* HCl-induced splitting of InF2(H2O)-OIn(OH)2(H2O) (In2O3 model cluster) at its In–O bond under aqueous conditions, 3 additional explicit water molecules, 1 M preassociated etchant, incoming ligand binds to the metal first: ωB97M-V/SMD//B3LYP-D4 (remark: this method missed its lab check; includes the metal's uptake of water; the metal may hold too few waters; forms with a further bridge, which can be much lower, were left out) electronic energy of the first transition state relative to the separated reactants (In-Cl forms) -166.1 kJ/mol, electronic energy of the intermediate relative to the separated reactants (with the bond whole and a new group other than water on the metal) -200.3 kJ/mol, electronic energy of the second transition state relative to the separated reactants (In-O breaks) -161.0 kJ/mol, electronic energy of the product complex relative to the separated reactants -173.2 kJ/mol
* reaction Ni(EtCp)2* → Ni(cyclo[C(CHCH3)CHCHCHCH])(EtCp)* + H* on Ni/Si-terminated NiSi(010) (axes b < a < c): harmonic transition-state theory on optB88-vdW//rev-vdW-DF2 (remark: the same calculation in rev-vdW-DF2 missed its lab check on barriers) log10 of the forward rate constant in s⁻¹ (200 °C) 5.8, log10 of the forward rate constant in s⁻¹ (300 °C) 7.1, log10 of the forward rate constant in s⁻¹ (400 °C) 7.9, log10 of the reaction probability per collision from the gas (300 °C) 0.0
* aqueous-phase H2SO5 oxidation of the SiH(OH)2-SiH3 cluster model of Si at its Si-Si bond, one-step oxidation mechanism, with 3 additional explicit waters, etchant as a preformed complex at 1 M: PBE0-D3(BJ)/SMD//B3LYP-D4 (remark: this method missed its lab check) Gibbs energy barrier at 25 °C (largest rise from the reactants or any minimum reached first) 74.5 kJ/mol, log10 of the Eyring rate per bond in s⁻¹ (25 °C, 1 mol/L of preassociated etchant) -0.3
* fluorinated wurtzite ZnO(10-10) (F coverage 11.9 nm⁻²), F atom (in F5Mo; bonded to Mo, and to Zn of the surface; F-Mo 1.98 Å, F-surface Zn 2.13 Å) of reacted MoF6 (split into F5MoO (with O from the slab, on Zn) and F (on Zn)), adsorbed at a surface density of 0.75 × 10¹⁴ per cm²: r²SCAN on r²SCAN+rVV10 geometries (remark: the surface is metastable, as it has a lower form; other products may be lower) Bader charge of F (ground state) -0.70 e, Bader charge of F (with the core hole, counting its charge) -0.01 e, adsorbate's gain of Bader electrons with the core hole (which overstates the charge transfer) 0.20
* TiN(111) with a full NH adlayer extending the nitrogen sublattice, O atom (in CO2; bonded to C; accepting 2 H bonds from N) of reacted CO2 (turned into CHNO2 (with NH from the slab, on Ti)), adsorbed at a surface density of 1.08 × 10¹⁴ per cm²: r²SCAN+rVV10 (remark: an idealized termination; other products may be lower) bond length O-C 1.23 Å, shortest hydrogen-bond length from H to its acceptor (accepted from N) 2.00 Å, height above the adsorbate-free surface's top heavy atom 2.0 Å
* wurtzite AlN with Zn on 8.33% of the cation sites and Sn on 8.33% of the cation sites, stress-free, one quasi-random Al40Zn4Sn4N48 cell, uniform polarization reversal through the layered hexagonal structure: r²SCAN+rVV10 mean travel of the anions relative to the cations 1.196 Å, effective charge of an anion over its travel -2.97 e
* AsH3 adsorbed at a hydroxylated β-Ga2O3(010) surface with 5.8 singly coordinated and 5.8 bridging OH per nm², molecular adsorption, coverage 0.73 nm⁻²: RPBE-D3//r²SCAN+rVV10 (remark: not checked against measurements) adsorption energy (negative if bound) -0.32 eV
* a-GaZnO (Ga:Zn = 1:1), O atom (neighbours Ga at 1.85 Å (which has 4 O), Zn at 2.03 Å (4 O), Zn at 2.04 Å (4 O), Zn at 2.07 Å (5 O)), sample 8, generated by quenching, no defect introduced, smeared by 1 eV, energy axis anchored to the peak position measured for ZnO: r²SCAN with half a core hole (remark: not checked against measurements; a learned potential made the glass) peak cross-section of the O K-edge absorption (1st of 2 peaks) 1.24 Mb, peak cross-section of the O K-edge absorption (2nd of 2 peaks) 0.69 Mb
* C (Fd-3m), interstitial Cu, charge -2, 1 unpaired electron: hybrid DFT (HSE06) (remark: from a small supercell, whose images affect the defect strongly) distance from Cu to C (the nearest C) 1.70 Å, stretching force constant between Cu and C (the nearest C) 26.7 eV/Å², distance from Cu to C (the 2nd to 3rd nearest C) 1.77 Å, stretching force constant between Cu and C (the 2nd to 3rd nearest C) 22.6 eV/Å², distance from Cu to C (the 4th nearest C) 1.79 Å, stretching force constant between Cu and C (the 4th nearest C) 17.9 eV/Å²
* Na2Si2O5 with an amorphous structure, reaction Na-O + H2 → Na-H + H-O of one molecule with one Na-O bond, at one 2.41 Å bond picked for a low transition state, with the attacked Na bonded to 4 O, and the leaving O to 1 Si and 4 Na at angles of 76°, 89°, 112° and 137° to the bond: transition-state theory on r²SCAN+rVV10 (remark: not checked against measurements; a learned potential made the glass; other bonds change too; the search is unsure in glasses with a metal; includes the molecule's move from another atom, where it may react more easily; no tunnelling or back reaction) log10 of the rate constant in s⁻¹ (once the molecule is beside the bond, 400 °C) 2.7, log10 of the rate constant in s⁻¹ (once the molecule is beside the bond, 900 °C) 6.9
* Co-doped Σ9 (114)[1-10] symmetric tilt grain boundary of fcc Ir, Ir substitutional site, 2.7 Å off the boundary plane, 1 solute/1.25 nm²: DFT (r2SCAN) (remark: this method missed its lab check) segregation energy from a substitutional site in bulk Ir (negative if bound) -0.22 eV
* P21/c Hf0.5Zr0.5O2 with 6.25% of the cations replaced by Ba and 6.25% by W, fully relaxed Hf14Zr14Ba2W2O64 supercell, one special quasi-random structure: hybrid DFT (HSE06) mean static permittivity (at fixed strain) 23.0, lowest principal static permittivity (at fixed strain) 18.2, middle principal static permittivity (at fixed strain) 22.7, highest principal static permittivity (at fixed strain) 28.2